formula & space group & system & method & remark & result \\
\hline
bare buckled-dimer Si(100), p(2×2) cell, following HF adsorption to 3.4 × 10¹⁴ molecules cm⁻² & - & removal of one surface atom as SiF4(g), surface unit cell of 1.18 nm² & r²SCAN+rVV10 & not checked against measurements; an upper bound & minimum removal energy over the sites sampled, any ligands coming from the surface 5.01 eV \\
low-density a-InGaZnO$_{4}$ (ρ = 4.75 g/cm³) & - & In atom (bonded to 5 O; 2.80 Å from the defect) at interstitial H (charge -1; as H on metal; nearest metals In at 1.9 Å, In at 2.1 Å, In at 2.8 Å, In at 2.8 Å and Zn at 2.9 Å) & DFT-r2SCAN & such values missed their lab check, which had only other elements; a learned potential made the glass; the structure isn't a minimum in HSE06; usually not the lowest form at this charge; the sign means little, as η is near 1 & indium-115 quadrupolar coupling C_Q 286 MHz; η (EFG) 0.93 \\
OH-covered a-SiO$_{2}$ with 4.1 OH nm⁻² & - & reaction O-Si(nPr)(OMe)2* + H2O → O-Si(nPr)(OH)(OMe)* + MeOH (co-reactant's ligand exchange; following O-H* + Si(nPr)(OMe)3 → O-Si(nPr)(OMe)2* + MeOH; the grafted Si is bonded to one O of the surface), surface cell area 1.45 nm² & transition-state theory on ωB97M-V//r²SCAN+rVV10 with a CCSD(T) cluster correction & r2SCAN+rVV10 missed its lab check on barriers; one patch of a glass that a learned potential made & log10 of the reaction rate per free site in s⁻¹ from the gas at 1 Torr and 100 °C -9.4; log10 of the reaction rate per free site in s⁻¹ from the gas at 1 Torr and 200 °C -7.2; log10 of the reaction rate per free site in s⁻¹ from the gas at 1 Torr and 300 °C -5.7; log10 of the reaction rate per free site in s⁻¹ from the gas at 1 Torr and 400 °C -4.7; log10 of the rate coefficient in s⁻¹ for crossing the barrier out of the adsorbed state at 100 °C -2.3; log10 of the rate coefficient in s⁻¹ for crossing the barrier out of the adsorbed state at 200 °C 0.6 \\
cubic ruthenium & #225 & Zr_Ru at the ISF on the (111) plane & r²SCAN (VASP) & - & defect relaxation volume away from the fault, in the bulk-like region 7.8 Å3 \\
amorphous Al2O3 with 7.2 OH per nm² & - & HfCl4 adsorbed on a full inhibitor layer of acetic acid (bound by AcOH + OH* → C2H3O2* + H2O; 5.4 per nm²), less one molecule per cell,, 1.11 nm² cell & r²SCAN+rVV10 & one patch of a glass that a learned potential made; the reference layer relaxed to a lower form; the slab has a lower form & d$_{min}$(Cl_molecule–H_surface) 2.18 angstrom; shortest distance from the molecule's Hf to an inhibitor's O 2.12 angstrom; height of the precursor Hf atom above the topmost heavy atom of the undisturbed layer -0.4 angstrom; net Bader charge of the adsorbed molecule -0.11 e \\
a-Si$_{3}$N$_{4}$ surface bearing 4.3 NH$_{2}$ groups and 4.3 NH groups per nm² & - & reaction [C5HF6O2]* + MoO2Cl2 → Cl* + [C5HF6O2]MoO2Cl at a full inhibitor layer of hexafluoroacetylacetone (enol) (bound by Hhfac + NH2* → C5HO2F6* + NH3; 1.7 per nm²), 10 Pa gas pressure, 1.16 nm² cell & transition-state theory on rev-vdW-DF2//r²SCAN+rVV10 & not checked against measurements; its edge-sharing tetrahedra may be unusually reactive; one patch of a glass that a learned potential made; the slab has a lower form; with estimated vibrations & log10[k(400 °C)/s⁻¹] for the adsorbed precursor state reacting -0.9 \\
hydroxylated ($\bar{1}$11) surface of monoclinic HfO$_{2}$ with 2.3 terminal and 2.3 bridging OH groups per nm² & - & surface Hf atom (bonded to 6 O, and to O of the adsorbate; 1.8 Å below the adsorbate-free surface's top heavy atom) beside intact adsorbed H2O, at a coverage of 0.76/nm² & PBEsol ΔSCF on r²SCAN+rVV10 geometries & its lab check passed, but had no case like this; its calibration, in a metal, may not carry over; less sure for a transition metal in a compound & E$_{B}$(Hf 4f7/2) (adsorbate-free surface E$_{vac}$ = 0, calibrated to one experimental line) 21.12 eV \\
a free-standing (100) film of 6 cation layers cut from brookite (Pbca) TiO2 & - & indexed on a 9.2 × 5.4 × 5.1 Å cell, with 1 HCl taken up on each face per 28 Å² cell & r²SCAN+rVV10 & not checked against measurements & surface energy (mean of both faces, relative to the crystal and free HCl at 0 K) 0.56 J/m²; E$_{ads}$ per HCl on the clean slab (negative if exothermic) -1.414 eV \\
MoO$_{2}$Br$_{2}$(a) → MoO$_{2}$Br(a) + Br(a) on the Mo(110) surface with a preadsorbed oxygen density of 10.7 atoms/nm² & - & 1.12 nm² surface supercell & harmonic transition-state theory on rev-vdW-DF2 & this method missed its lab check on clean surfaces' barriers; the layer rearranges into a higher form than its reference, and a lower one may exist; it may split as it lands; the layer has a lower arrangement that the search missed; the barrier may be too high, as the path starts above the reactants' lowest state & log10(k$_{f}$/s⁻¹) at 200 °C 5.9; log10(k$_{f}$/s⁻¹) at 300 °C 7.2; log10(k$_{f}$/s⁻¹) at 400 °C 8.0 \\
bixbyite indium(III) oxide & - & Sc$_{In}$, In site, CN = 6 (O), d$_{avg}$ = 2.19 Å, M = 1 μB (q = +1), 0 μB (q = 0) & DD-r²SCAN + one-dimensional multiphonon theory with HSE06 coupling & the host also self-traps holes; from an extrapolated curve; such values missed their lab check badly, and real capture can be far faster & σ$_{p}$ (direct multiphonon, 300 K, q = 0) 8.3e-15 cm² \\